According to HISS, a vacant O site near the interface of (001)-oriented monoclinic HfO2 on amorphous SiO2 (2.2 Å into the amorphous SiO2 from interface 1, total charge 0, reaction: among the atoms of Si-Si + HF, a step that breaks Hf-F, O-Si, Si-F, Si-O and Si-H and forms Si-H and Si-F) (remark: one path at one site in one model; not checked against measurements) has a ΔEIS vs. neutral site + HF(g) of -3.79 eV and a final-state energy relative to the isolated neutral site and gas-phase HF of -1.71 eV.
According to B3LYP-D4/C-PCM, the second transition state in the aqueous cleavage of the In-Sb bond of InCl2(H2O)-SbH2 (a cluster model of InSb) by HF (3 further explicit waters, etchant at 1 mol/L, a path on which the metal first binds the new group; at this point: H transfer) has an In–Sb distance to the leaving group of 2.764 Å and a magnitude of the imaginary wavenumber of 397 1/cm.
At the DD-RSH-CAM level, B_i in wurtzite CdSe shows a minimum B–Se interatomic distance in charge state +3 of 1.97 Å, a minimum B–Se interatomic distance in charge state +1 of 2.09 Å and a minimum B–Se interatomic distance in charge state 0 of 1.87 Å.
At the r²SCAN level, an O atom (bonded to 1 Ga and 2 Zn; 3.33 Å from the defect) at an O vacancy (charge 0; the missing O was bonded to 3 Ga; nearest metals Ga at 1.4 Å, Ga at 1.6 Å, Ga at 3.3 Å, Zn at 3.3 Å and Zn at 3.3 Å) in amorphous In-Ga-Zn oxide (In:Ga:Zn = 1:3:2) (remark: not checked against measurements; a learned potential made the glass; with the core hole its sign may differ) shows an O 1s binding energy shift in the initial-state approximation, relative to the O mean in the pristine film of -0.12 eV and an O 1s binding energy shift without final-state effects, relative to the same atom in the absence of the defect of -0.13 eV.
At the ωB97M-V/C-PCM//B3LYP-D4 level, the silicon nitride wet-etch step in which water, aided by H3PO4, cleaves the Si-N bond of the model cluster Si(NHSiH3)3-NH2 in aqueous solution (microsolvated by 3 extra waters, 1 mol/L etchant, associative route, not the most favorable path found) (remark: this method missed its lab check; ωB97M-V's Si-N barriers are far below those from measured etch rates) shows a Gibbs free energy of activation ΔG‡ at 25 °C for the greatest climb from the reactants or any previously reached minimum of 57.5 kJ/mol.
At the r2SCAN+rVV10//rev-vdW-DF2 level, the reaction Al(Me-amd)I2* → Al(Me-amd)I* + I* on Al/Sc-terminated Al3Sc(111) (Me-amd: N,N'-dimethylacetamidinate) (remark: this method puts whole depositions too far uphill; an adsorbate has partly split) shows a surface reaction energy ΔE, each adsorbate in its own cell of -0.20 eV.
According to r2SCAN+rVV10, the reaction MoO2Cl2 → MoOCl2* + O* (dissociative adsorption) on bare Pt(111) facet (surface cell area 1.07 nm²) (remark: not checked against measurements; its electronic state is in doubt; other bonds change too) has an E(product) − E(separated reactants) of -0.86 eV.
According to harmonic transition-state theory on r2SCAN+rVV10//rev-vdW-DF2, Mo(cyclo-CCHCHCHCH)(CO)2(NO)* → Mo(CO)2(NO)* + cyclo-CCHCHCHCH* on Mo(110) (remark: the same calculation in rev-vdW-DF2 missed its lab check on barriers; the barrier may be far too high, as the path may not begin at the reactant's lowest pose; DFT didn't follow the whole path) has a log10(k_rev/s⁻¹) at 300 °C, per site at unit coverages of -11.5.
At the LAK on r2SCAN geometries level, an In atom (bonded to 5 O; 4.00 Å from the defect) at an O vacancy holding two H (charge 0; as two H on metals; the missing O was bonded to 2 In and 2 Zn; nearest metals Zn at 2.1 Å, In at 2.2 Å, Zn at 2.6 Å, In at 3.2 Å and Ga at 3.4 Å) in low-density a-InGaZnO4 model with ρ = 5.24 g·cm⁻³ (remark: such values missed their lab check, which had only other elements; a learned potential made the glass; includes a lasting rearrangement of the glass) shows a ¹¹⁵In C_Q of 181 MHz.
At the harmonic transition-state theory on optB88-vdW//rev-vdW-DF2 level, the reaction cyclo[CH(SiCl)CHCHCHCH]* → cyclo[CH(Si)CHCHCHCH]* + Cl* on Co/Si-terminated CoSi2(110) (remark: the same calculation in rev-vdW-DF2 missed its lab check on barriers) shows a log10 of the forward rate coefficient in s⁻¹ at 200 °C of 8.3, a log10 of the forward rate coefficient in s⁻¹ at 300 °C of 9.4, a log10 of the forward rate coefficient in s⁻¹ at 400 °C of 10.2 and a log10(k_rev/s⁻¹) at 300 °C, per site at unit coverages of 9.0.
At the optB88-vdW//rev-vdW-DF2 level, the conversion of adsorbed CH3C(C)CHC(CH)CH3 and adsorbed oxygen into adsorbed CH3C(CH)CHC(C)CH2 and adsorbed OH on Ru(10-15) (remark: the same calculation in rev-vdW-DF2 missed its lab check) shows a ΔE‡ from the separately adsorbed reactants of 1.26 eV.
At the rev-vdW-DF2 level, the reaction Cu(CF3C(O)CC(CF3)O)(cod)* → Cu(cod)* + CF3C(O)CC(CF3)O* on Al-terminated θ-CuAl2(001) (cod: 1,5-cyclooctadiene) (remark: the barrier may be far too high, as the path may not begin at the reactant's lowest pose) shows a copper-oxygen distance in the activated complex (bond being broken) of 2.82 Å, an abs(ν_imag) at the TS, rigid slab of 42 1/cm, a net QTAIM charge on the adsorbate in the transition state of -3.62 e and a zero-point vibrational energy correction to the forward reaction barrier of 0.04 eV.
According to ωB97M-V//ωB97X-D3(BJ), the gas-phase ion-pair formation e⁻ + GaMeBr → GaBr⁻ + CH3⁺ + e⁻ (remark: not checked against measurements) has a thermochemical onset at 0 K of 10.29 eV.
According to r2SCAN+rVV10, a surface S atom (bonded to H and Ge; 0.1 Å below the surface's top heavy atom; one of 4 alike) of germanium (100) surface (2×1) whose dimers each carry one hydrogen atom and one SH group, with all the groups on the same side of the row has a sulfur–hydrogen bond length of 1.35 Å and a sulfur–germanium bond length of 2.24 Å.
According to r2SCAN ΔSCF, an O atom (neighbours Zn at 1.84 Å (which has 4 O), Ga at 1.92 Å (5 O), Ga at 1.93 Å (5 O); 2.4 Å from the defect) at interstitial H (charge -1; as H on metal; nearest metals Ga at 1.6 Å, Ga at 2.5 Å, In at 2.7 Å, Ga at 2.9 Å and Ga at 3.4 Å) in non-crystalline In–Ga–Zn oxide with [In]:[Ga]:[Zn] = 1:4:1 (remark: not checked against measurements; a learned potential made the glass; usually not the lowest form at this charge; without the cell's charged background, about 0.2 eV higher per unit of positive charge) has an O 1s core-level shift (CLS) from the mean O binding energy in the pristine film of -0.73 eV.
According to B2GP-PLYP-D3(BJ)//ωB97X-D3(BJ), the gas-phase dissociative ionization e⁻ + TiCl4(SMe2) → TiCl4⁺ + Me2S + 2 e⁻ (remark: not checked against measurements) has a thermochemical onset at 0 K of 11.89 eV.
According to HSE06 ΔSCF, a Hf atom (bonded to 6 O at 1.99 to 2.71 Å; 2.2 Å from the defect's centre; 0.7 Å into the amorphous HfO2 from the interface) at an O vacancy (charge +2; 0.3 Å into the amorphous Al2O3 from the interface) in a stack of all-amorphous HfO2-on-Al2O3 stack (remark: atoms' shifts narrowly missed their lab check; one small model of the interface; includes a wider rearrangement of the stack; atoms move off their sites; the defect has rebonded away from its first site; the frozen core made Hf's shifts 21% too large in test molecules; not converged with the cell's size) has a change in the same atom's Hf 4f binding energy on introducing the defect of 0.73 eV.
At the rev-vdW-DF2 level, CH3CHCH(a) → CH3CCH(a) + H(a) on the Si-terminated (10-12) face of TaSi2 shows a carbon-hydrogen distance in the activated complex (bond being broken) of 1.43 Å, an abs(ν_imag) at the TS, rigid slab of 616 1/cm, a net QTAIM charge on the adsorbate in the transition state of -1.72 e and a zero-point vibrational energy correction to the forward reaction barrier of -0.15 eV.
At the r2SCAN+rVV10 level, the reaction aniline → NHPh* + H* (by N-H scission, opening one of the surface's Si-Si bonds) on H-passivated Si(110) with a single H bonded to every outermost Si atom (1.25 nm² surface unit cell) (remark: not checked against measurements) shows a reaction energy before product desorption, relative to the separated reactants of -0.07 eV.
At the ωB97X-D3(BJ) level, gaseous InMe(NEt2)⁺ (singlet, cation of: (diethylamido)(methyl)indium) shows a distance from the indium centre to a ligand carbon atom of 2.071 Å, a distance between the indium and nitrogen atoms of 1.936 Å and an angle subtended at In by C and N of 180 °.
According to r2SCAN+rVV10, ZrO2 in the tetragonal P42/nmc structure with Be replacing 3.12% of the cations, charge-balanced by vacancies on 1.56% of the O sites (Zr31BeO63 SQS supercell, one configuration, matched to the polar phase's (001) plane at +2% biaxial strain, own lowest-energy orientation) (remark: the tetragonal cell is distorted, and is tetragonal only on average) has a density of 5.679 g cm⁻³ and an effective frequency of the polar phonons of 264 1/cm.
At the LAK on r2SCAN geometries level, an In atom (neighbours O at 2.03, 2.13, 2.15, 2.17 and 2.24 Å; nearest metal Ga at 3.17 Å; 4.13 Å from the defect) at an O vacancy (charge +1; the missing O was bonded to 1 In, 2 Ga and 1 Zn; nearest metals Ga at 1.9 Å, Zn at 2.0 Å, In at 2.3 Å, Ga at 2.5 Å and Ga at 3.1 Å) in amorphous In-Ga-Zn oxide (In:Ga:Zn = 1:2:1) (remark: a learned potential made the glass; this form is never the stable one in HSE06) shows an atomic s spin population ρs in the PAW sphere of 0.004 electrons, a spin-up minus spin-down p occupancy of the atom's PAW sphere of 0.001 electrons and a d-orbital spin population in the atom's PAW sphere of 0.001 electrons.
According to harmonic transition-state theory on rev-vdW-DF2, the elementary step CoCl2* + H* → CoCl* + HCl* on Co/Si-terminated CoSi(100) (remark: this method missed its lab check on barriers) has a log10 of the forward rate constant in s⁻¹ at 200 °C, per site at unit coverages of -3.6, a log10 of the forward rate constant in s⁻¹ at 300 °C, per site at unit coverages of -0.5, a log10 of the forward rate constant in s⁻¹ at 400 °C, per site at unit coverages of 1.7 and a log10(k_rev/s⁻¹) at 300 °C, per site at unit coverages of 10.5.
According to RPBE//rev-vdW-DF2, the reaction RhCl(PF3)* → RhCl* + PF3* on Rh(111) precovered with 2.0 CN per nm² (1.01 nm² cell) (remark: this method puts whole depositions too far uphill) has a surface reaction energy ΔE, each adsorbate in its own cell of -0.46 eV.
According to r2SCAN with HSE06 band edges, B_i in t-ZrO2 (remark: a lower state may be missing) has an E_ZPL (hole capture, initial charge -1) of 4.47 eV, a reorganisation energy λ for hole capture by a centre of charge -1 of 0.85 eV, a ⟨ħω⟩ (h⁺ capture, initial q = -1) of 66 meV, a lower limit on the Huang–Rhys factor for hole capture by a center of charge -1 of 13.0, a crossing-point barrier for nonradiative multiphonon hole capture by the center in charge state -1 of 3.84 eV and an emission FWHM at 300 K for hole capture in charge state -1 of 0.60 eV.
At the r²SCAN level, a single Mo atom inserted into an amorphous SiN:H network with 20 at.% H (midgap Fermi level) (remark: not checked against measurements; the glass is a bond-switching model; no lower charge was tried) shows a q of the most stable charge state of 0.00 e.
According to HSE06-D3//r2SCAN+rVV10, InCl3 adsorbed on amorphous Al2O3 with 7.2 OH per nm² (coverage 0.90 per nm², intact) (remark: not checked against measurements; one small patch, and a learned potential made the glass; counts from the monomer, though the vapour can be largely dimers; the surface is metastable, as it has a lower form; a bond of the surface opens) has an adsorption energy E_ads (negative = exothermic) of -2.43 eV.
At the PBE0-D3(BJ)/SMD//B3LYP-D4 level, the breaking of the Y-O bond by aqueous F⁻ in yttrium silicate modeled as the cluster Y(OH)2(H2O)-OSi(OH)3 (3 added explicit waters, c(etchant) = 1 mol/L, via initial addition of the new group to the metal) (remark: this method missed its lab check; the change with temperature is unreliable; rough, as its top isn't a saddle; the metal has fewer neighbors than in many solids, so may react far more easily than its film; the metal may hold too few waters; ωB97M-V's barriers on metals are below measured ones; forms with a further bridge, which can be much lower, were left out) shows a log10 of the pseudo-first-order Eyring rate constant per bond in s⁻¹ at 80 °C and 1 mol/L etchant of 8.2.
At the HSE06 (relaxed in HSE06) level, interstitial H in amorphous In-Zn oxide (In:Zn = 1:2) (156-atom sample no. 1, Fermi level at the conduction band minimum, against ½H2) (remark: a learned potential made the glass; not checked against measurements) shows a min. E_f over sites (charge state +1) of -1.10 eV and a formation energy E_f at the most favorable site for charge -1, with the -1 state restricted to the hydride of 0.93 eV.
At the r2SCAN on HSE06 geometries level, O_i in beta-Ga2O3 (charge +1, spin 1/2, about C1 symmetry, nucleus: Ga with 6 O at 1.90 to 2.03 Å, 2.0 Å from the atom with the most spin) shows a ⁶⁹Ga quadrupole coupling constant of -5.26 MHz and a site spin magnetisation (Voronoi-cell integration) of 0.001 electrons.
According to HSE06 (partly with r2SCAN force constants) + T-matrix and Boltzmann transport, Nb_Hf in monoclinic HfO2 (+1 charge state, 1 × 10²⁰ defects per cm³, excluding scattering by free carriers, isotropic average) (remark: the same calculation in r2SCAN missed its lab check on dopants that give free carriers; the defect's scattering is probably a little low; the host's anharmonic force constants fit less well than usual) has a relative decrease in lattice thermal conductivity κL at 300 K of 4.7 % and an added lattice thermal resistivity Δ(1/κL) at 300 K of 3.8 m K/kW.
At the r2SCAN with spin–orbit coupling + Boltzmann transport with a constant relaxation time level, La3Os in Pnma, orthorhombic (r²SCAN geometry, c < a < b setting) (remark: the same calculation in r2SCAN missed its lab check on Hall coefficients for a constant mean free path) shows a low-field ordinary Hall constant at 295 K for a field applied along the a direction (positive if hole-like) of -6.49 ×10⁻¹⁰ m³/C, a normal Hall coefficient at 295 K (low field along b, negative for n-type conduction) of 1.34 ×10⁻¹⁰ m³/C, an ordinary part of the weak-field Hall coefficient at 295 K for H//c (RH < 0 if electron-like) of -38.6 ×10⁻¹⁰ m³/C and a 295 K ordinary Hall coeff. (low field, avg. over directions, − for electrons, + for holes) of -14.6 ×10⁻¹⁰ m³/C.